First-principles data

At the rev-vdW-DF2 on r²SCAN+rVV10 geometries level, one Sb atom on a free-standing octahedral (1T) PtS2 monolayer missing one S atom from the upper face and a nearest S atom from the lower face (remark: the same calculation in r2SCAN+rVV10 missed its lab check; may not be converged; the empty opening is metastable) shows a binding energy (at its deepest site, against the free atom, positive if bound) of 3.78 eV, an energy relative to the free atom (at the transition state for passing through) of -2.05 eV, an energy relative to an adatom on the pristine sheet (at its deepest site) of -2.65 eV and an energy relative to an adatom on the pristine sheet (at the transition state for passing through) of -0.92 eV.
According to transition-state theory on optB88-vdW//r²SCAN+rVV10, tetrakis(tert-butoxo)hafnium adsorbed on a full inhibitor layer of trimethoxy(propyl)silane (bound by Si(nPr)(OMe)3 + H* → SiC5H13O2* + CH4O; 2.5 per nm²) on OH-terminated amorphous HfO2 (6.7 OH nm⁻²) (1.19 nm² cell, gas at 10 Pa) (remark: not checked against measurements; crowded by its periodic images; one patch of a glass that a learned potential made; with estimated vibrations) has a log10 of the equilibrium fractional coverage by the intact molecule, ignoring reactions (250 °C) of -5.6.
According to r²SCAN on r²SCAN+rVV10 geometries, a surface O atom (bonded to S of the adsorbate; 1.5 Å above the adsorbate-free surface's top heavy atom) beside reacted SF4 (split into F2OS (with O from the slab, on Ir) and 2 × F (on Ir)) on p(2×2)-O/Ir(111) (0.25 ML, fcc hollow) (coverage 0.98 per nm²) (remark: other products may be lower) has a Bader charge of O (ground state) of -1.23 e and a Bader charge of O (with the core hole, counting its charge) of -0.74 e.
According to transition-state theory on optB88-vdW//r²SCAN+rVV10 (no better than guessing on published processes), the initial uptake of MoOCl4 after the inhibitor acetylacetone (enol) (100 Pa; a full layer wherever it stays) on bare TiN(100) vs. a-SiO2, σ(OH) = 4.1 nm⁻² (precursor at 10 Pa) (remark: r2SCAN+rVV10 missed its lab check on sticking probabilities; first steps on ideal surfaces, not a film's selectivity; one patch of a glass that a learned potential made; the slab has a lower form; this approach missed its lab check on selectivity; uptake on TiN(100) may be too high) has a log10 of the uptake rate on TiN(100) over that on SiO2 (250 °C) of 1.1 and a log10 of the uptake rate on TiN(100) over that on SiO2 (400 °C) of 1.9.
At the r²SCAN+rVV10 level, one Mo atom on a free-standing octahedral (1T) ZrS2 monolayer missing one S atom from the upper face and a nearest S atom from the lower face (at its deepest site) (remark: the spin state depends on the k-mesh) shows a Hirshfeld moment of Mo of 1.49 μB and a net spin moment of 0 μB.
At the rev-vdW-DF2 level, Ni(iPr-dad)2 adsorbed on Ni/Si-terminated NiSi(111) precovered with 13.0 Si per nm² (1.54 nm² cell, iPr-dad: 1,4-diisopropyl-1,4-diazabutadiene) (remark: this method missed its lab check on clean surfaces; the search may have missed a lower arrangement of the layer; it binds differently on the clean surface) shows a change in adsorption energy from the clean surface (positive if weaker) of 0.65 eV.
According to r2SCAN, a Zn atom (bonded to 4 O at 1.96 to 2.06 Å) in amorphous In-Ga-Zn oxide (In:Ga:Zn = 1:2:1) (defect-free, quenched sample 2) (remark: such values missed their lab check; a learned potential made the glass) has a quadrupole coupling C_Q of ⁶⁷Zn of 16.4 MHz and a field-gradient asymmetry η of 0.73.
At the binary-encounter-Bethe (BEB) theory on Hartree-Fock orbitals with an ωB97M-V threshold level, gaseous SiMeBr2 (name: dibromo(methyl)silicon) (remark: not checked against measurements) shows a peak total electron-impact ionization cross section of 13.8 Å² and an electron energy at the peak of the ionization cross section of 63 eV.
At the HSE06 level, a Pd_Ga center in wurtzite gallium(III) nitride (P6_3mc) (remark: a charge may not be stable) shows a highest stable charge of 2 e and a lowest stable charge of -2 e.
According to LDA + Landauer transport, the C54 TiSi2(001) / 4 atomic planes of hcp Ti(0001) / bcc Mo(110) junction (listed from the bottom up, matched at 7:19:21 surface cells, strained by up to 2.9%, each crystal's close-packed rows turned from the last one's by 11° then 0°, with a the shortest axis and c the longest) (remark: the same calculation in r2SCAN missed its lab check on sharp joins of pure metals; an idealized interface; its magnetic state is unsure; a lower structure may exist) has a specific resistance of 3.90 fΩ m², a mean electron reflection probability (incident from the lower TiSi2) of 63.4 %, a mean electron reflection probability (incident from the upper Mo) of 84.6 % and a Landauer conductance per area of 0.1898 ×10¹⁵ S/m².
According to HSE06, a W_In center in indium gallium zinc oxide (R3m) (remark: a further charge may be stable) has a highest stable charge of 3 e and a lowest stable charge of 0.00 e.
According to r2SCAN, the Σ13 (111) twist grain boundary in fcc Rh (remark: this method missed its lab check) has a grain boundary energy of 0.673 J/m² and an excess volume per area of 0.11 Å.
At the r2SCAN level, β-Ga2O3 (space group C2/m) doped with 1.6×10²¹ cm⁻³ F (2.78% substitution on the O sublattice) (periodic array of neutral dopants, site beside 3 Ga (1 of them tetrahedral), at the undoped r2SCAN lattice, site symmetry m, no spin-orbit coupling) (remark: not checked against measurements; another form is close in energy, and other methods may prefer it) shows a Fermi level above the conduction band edge (undoped host with as many electrons in jellium) of 1.364 eV.
According to r²SCAN+rVV10, the etch step (*O)2(*S)SiF + HCl(g) → (*O)(*S)SiClF + *OH (HCl breaking the Si-O back bond; S in place of one of the site's O neighbours) on OH-terminated α-cristobalite SiO2(101) (4.9 single silanols/nm²) (1.63 nm² cell) has a Si-Cl distance at the transition state (a bond that the reaction forms) of 2.46 Å, a O-H distance at the transition state (a bond that the reaction forms) of 0.99 Å, a Cl-H distance at the transition state (a bond that the reaction breaks) of 2.14 Å, a Si-O distance at the transition state (a bond that the reaction breaks) of 1.82 Å and a lower bound on the transition state's imaginary frequency of 142 cm-1.
At the RPBE//rev-vdW-DF2 level, the reaction Ta(N(CH3)2)5(NH)* → Ta(N(CH3)2)4(NH)* + N(CH3)2* on N-terminated ε-TaN(10-11) (remark: this method puts whole depositions too far uphill) shows a reaction energy (each species adsorbed separately) of -3.06 eV.
According to ωB97M-V//ωB97X-D3(BJ), gaseous Ir(OMe)2 (name: dimethoxoiridium) (remark: a ground state's spin is unsure) has a change in the cation's energy on relaxing from the neutral's geometry of -0.75 eV and a change in the anion's energy on relaxing from the neutral's geometry of -0.51 eV.
According to r²SCAN-D4/SMD//B3LYP-D4 with 12 explicit outer waters, the aqueous reaction of [Cu(H2O)4]⁺ with C7H6N2 to form [Cu(C7H6N2)(H2O)2]⁺ and 2 H2O (ligand, in any protonation state: benzimidazole) (remark: the same calculation in ωB97M-V/SMD missed its lab check; the method's mean absolute error on like measurements is 1.9 log units) has a log10 of the binding constant at 25 °C of 6.4.
At the HSE06 on r²SCAN+rVV10 geometries level, polar orthorhombic Pca2₁ Hf0.5Zr0.5O2 with an O vacancy at the 180° domain wall on (010) (with the tetragonal pattern reversed and the polar layers in register, which is locally Pbca, cations ordered in planes that alternate along c, charge +1, defect at (0.25, 0.25, 0.25) of the non-polar parent's cell, 4-fold O site, one defect per 53 Å² of wall) (remark: not checked against measurements; uncorrected for its images' field, which can attract the wall) shows a binding energy to the wall (positive if they attract) of 0.000 eV and a size of its energy difference between the two domains of 0.003 eV.
According to PBE0-D3(BJ)//ωB97X-D3(BJ), the gas-phase dissociative ionization e⁻ + AlCl(OtBu) → AlCl + OtBu⁺ (rearranged) + 2 e⁻ (remark: not checked against measurements) has a thermochemical threshold energy at 0 K of 8.79 eV.
At the B2GP-PLYP-D3(BJ)//ωB97X-D3(BJ) level, the gas-phase dissociative ionization e⁻ + AlCl2(dmp) → AlCl2 + dmp⁺ (rearranged) + 2 e⁻ (dmp: 3-dimethylaminopropyl) (remark: not checked against measurements) shows a thermochemical threshold energy at 0 K of 9.66 eV.
According to r2SCAN, a three-coordinated Si dangling-bond site (all three neighbours Si) near the interface of Al2O3/SiO2 on a Si(001) substrate (0.5 Å into the Si from interface 1, the upper (001) face of Si against SiO2) (remark: one site in one model; shallow levels aren't counted) has a stable charge with the Fermi level at the VBM of Si of 0.00 e and a stable charge with the Fermi level at the CBM of Si of -1 e.
According to r2SCAN, an O atom (bonded to 4 In; 2.78 Å from the defect) at interstitial H (charge -1; as a hydroxyl; nearest metals In at 2.6 Å, In at 2.8 Å, In at 2.8 Å, In at 2.9 Å and Ga at 3.0 Å) in amorphous In-Ga oxide (In:Ga = 3:1) (remark: such values missed their lab check; a learned potential made the glass; the structure isn't a minimum in HSE06; it may ionize in a larger cell; metals trap two of the electrons, and in HSE06 such forms are almost never as stable as charge +1; includes a lasting rearrangement of the glass) has a quadrupole coupling C_Q of ¹⁷O of 2.27 MHz and a field-gradient asymmetry η of 0.58.
At the r²SCAN+rVV10 on rev-vdW-DF2 geometries level, an ordered monolayer of the phosphonic acid C12H24F3O3P (R-PO(OH)2 → RPO3H* + ½ H2, R = 12,12,12-trifluorododecyl) on clean Cu(111) single-crystal surface (3.04 molecules per nm², 1 per cell) (remark: not checked against measurements) shows a reaction energy per molecule (from the uncoated surface and the gas, negative if favourable) of -2.55 eV and a work function of the uncoated surface of 4.97 eV.
At the LAK on r²SCAN geometries level, an O vacancy holding one H (charge 0; as H on metal; the missing O was bonded to 4 Zn; nearest metals Zn at 1.7 Å, Zn at 1.8 Å, Zn at 2.3 Å, Zn at 3.2 Å and Zn at 3.4 Å) in amorphous indium-zinc oxide (1:2 In:Zn) (remark: not checked against measurements; a learned potential made the glass; this form is never the stable one in HSE06) shows a standard deviation of the whole ESR pattern from In, Ga and H hyperfine splittings of 602.8 mT, a standard deviation of the whole ESR pattern from In, Ga and H hyperfine splittings (without the nucleus that adds most) of 3.6 mT and a participation ratio of the spin (as a share of a cell of about 160 atoms) of 0.038.